Crystal & Space group & System & Theory & Remark & Result \\
\hline
Ta$_{3}$Pd$_{2}$Zn & P4mm & - & MACE-MPA-0 (machine-learned potential) & - & frequency of the lowest Γ-point optical mode (negative values denote imaginary frequencies) 52.44 1/cm \\
Cs3F2Br & P-3m1 & - & DFT (PBEsol) & - & frequency of the lowest Γ-point optical mode (negative values denote imaginary frequencies) 37.53 1/cm; average high-frequency dielectric constant 2.614; long-wavelength refractive index n$_{∞}$ averaged over polarisation directions 1.617; optical birefringence (extraordinary minus ordinary) 0.017 \\
Fe$_{2}$AlSi & P4/mmm & biaxially strained by -2.4% in the (100) plane & DFT (LDA) & - & frequency of the lowest Γ-point optical mode (negative values denote imaginary frequencies) 231.1 1/cm \\
Y$_{4}$S & R$\bar{3}$m & - & DFT (PBEsol) & - & frequency of the lowest Γ-point optical mode (negative values denote imaginary frequencies) 47.09 1/cm \\
Y$_{6}$Co$_{4}$NiPd & I4/mmm & -2.4% uniaxial strain parallel to [100] & DFT (r2SCAN) & - & frequency of the lowest Γ-point optical mode (negative values denote imaginary frequencies) 69.02 1/cm \\
β1-Cu3Al & Fm-3m & -1% uniaxial strain along [001] & EAM (force field) & - & frequency of the lowest Γ-point optical mode (negative values denote imaginary frequencies) 159.9 1/cm \\
Ca4TeSeF4 & Cmmm & - & DFT (r2SCAN) & - & frequency of the lowest Γ-point optical mode (negative values denote imaginary frequencies) 79.33 1/cm \\
ZrPtCuSn & F$\bar{4}$3m & - & MACE-MPA-0 (machine-learned potential) & - & frequency of the lowest Γ-point optical mode (negative values denote imaginary frequencies) 83.00 1/cm \\
Hf$_{2}$V$_{3}$Pt & R$\bar{3}$m & -0.75% uniaxial strain parallel to [0001] & DFT (r2SCAN) & - & frequency of the lowest Γ-point optical mode (negative values denote imaginary frequencies) 116.1 1/cm \\
Ru3Al5 & P-6m2 & - & PET-OMat-S (machine-learned potential) & - & frequency of the lowest Γ-point optical mode (negative values denote imaginary frequencies) 51.76 1/cm \\
Sc$_{4}$RuIr$_{3}$ & I4/mmm & - & PET-OMat-S (machine-learned potential) & - & frequency of the lowest Γ-point optical mode (negative values denote imaginary frequencies) 116.5 1/cm \\
MgZrTa & Cmme & - & DFT (r2SCAN) & - & frequency of the lowest Γ-point optical mode (negative values denote imaginary frequencies) 38.17 1/cm \\
Sc$_{2}$N & P6$_{3}$mc & - & DFT (r2SCAN) & - & frequency of the lowest Γ-point optical mode (negative values denote imaginary frequencies) 57.62 1/cm \\
magnesium dititanate & Cmcm & - & PET-OMat-S (machine-learned potential) & - & frequency of the lowest Γ-point optical mode (negative values denote imaginary frequencies) 84.50 1/cm \\
beta-cobalt pyroarsenate & C2/m & at 15 gigapascals & HISS & doubtful: the cells may be in different spin or electronic states, so their differences needn't come from the stated change & frequency of the lowest Γ-point optical mode (negative values denote imaginary frequencies) -531.4 1/cm \\
pentacopper silicide & R32 & - & DFT (PBEsol) & - & frequency of the lowest Γ-point optical mode (negative values denote imaginary frequencies) 107.9 1/cm \\
TaW$_{2}$Mo & Immm & at 16 gigapascals & EAM (force field) & - & frequency of the lowest Γ-point optical mode (negative values denote imaginary frequencies) 119.5 1/cm \\
KAcPH & P4/nmm & - & DFT (PBEsol) & - & frequency of the lowest Γ-point optical mode (negative values denote imaginary frequencies) 75.21 1/cm \\
Zn$_{2}$AlNO$_{2}$ & Cmc2$_{1}$ & - & SevenNet-l3i5 (machine-learned potential) & - & frequency of the lowest Γ-point optical mode (negative values denote imaginary frequencies) 109.0 1/cm \\
SrPt$_{2}$GeAl & I$\bar{4}$m2 & - & MACE-MPA-0 (machine-learned potential) & - & frequency of the lowest Γ-point optical mode (negative values denote imaginary frequencies) 81.73 1/cm \\
Mg2CdZnO4 & P-4m2 & +1% uniaxial strain along [001] & DFT (r2SCAN) & - & frequency of the lowest Γ-point optical mode (negative values denote imaginary frequencies) 77.75 1/cm; average high-frequency dielectric constant 3.696; long-wavelength refractive index n$_{∞}$ averaged over polarisation directions 1.923 \\
In$_{4}$GaP$_{3}$Sb$_{2}$ & R3m & biaxially strained by +0.8% in the (11$\bar{2}$0) plane & DFT (PBEsol) & - & frequency of the lowest Γ-point optical mode (negative values denote imaginary frequencies) 26.83 1/cm \\
2H-germanium & - & +1% uniaxial strain parallel to [1$\bar{1}$00] & Tersoff (force field) & - & frequency of the lowest Γ-point optical mode (negative values denote imaginary frequencies) 109.6 1/cm \\
AlSn$_{3}$Cu$_{2}$ & Fmm2 & -3.6% uniaxial strain parallel to [010] & DFT (LDA) & - & frequency of the lowest Γ-point optical mode (negative values denote imaginary frequencies) 71.68 1/cm \\
Ag$_{2}$CuSbS$_{4}$ & I$\bar{4}$2m & - & DFT (PBEsol) & - & frequency of the lowest Γ-point optical mode (negative values denote imaginary frequencies) 46.20 1/cm; average lattice thermal conductivity at 300 K 1.313 W m⁻¹ K⁻¹; lattice thermal conductivity perpendicular to the c axis at 300 K 1.395 W m⁻¹ K⁻¹; lattice thermal conductivity parallel to c (300 K) 1.150 W m⁻¹ K⁻¹; κ$_{l}$,avg (300 K, no isotope scattering) 1.317 W m⁻¹ K⁻¹ \\
ScInS$_{2}$ & P6$_{3}$/mmc & biaxially strained by -1.5% in the (0001) plane & PBEsol+D3(BJ)-ATM & - & frequency of the lowest Γ-point optical mode (negative values denote imaginary frequencies) 40.85 1/cm \\
Au3AgZn4 & R-3m & at 10 GPa & MACE-MPA-0 (machine-learned potential) & - & frequency of the lowest Γ-point optical mode (negative values denote imaginary frequencies) 50.84 1/cm \\
Ba$_{4}$ZnAl & P4/mmm & - & DFT (PBEsol) & - & frequency of the lowest Γ-point optical mode (negative values denote imaginary frequencies) 25.27 1/cm; phonon-induced electrical resistivity parallel to the basal plane at 300 K 38.24 micro-ohm cm; phonon-limited resistivity along the c axis at 300 K 137.0 micro-ohm cm; EPC constant λ 0.340; electron MFP at 300 K 5.365 nm \\
Zr$_{2}$PbAsTe$_{2}$ & P$\bar{4}$m2 & - & rVV10 & - & frequency of the lowest Γ-point optical mode (negative values denote imaginary frequencies) 59.89 1/cm \\
Cu$_{4}$SiGeSe$_{6}$ & Cm & - & PET-OMat-S (machine-learned potential) & - & frequency of the lowest Γ-point optical mode (negative values denote imaginary frequencies) 45.85 1/cm \\
SrZn$_{3}$Ag$_{2}$ & P6/mmm & - & SevenNet-0 (machine-learned potential) & - & frequency of the lowest Γ-point optical mode (negative values denote imaginary frequencies) 51.22 1/cm \\
La$_{2}$CuPS$_{5}$ & Ima2 & - & PET-OMat-S (machine-learned potential) & - & frequency of the lowest Γ-point optical mode (negative values denote imaginary frequencies) -49.64 1/cm \\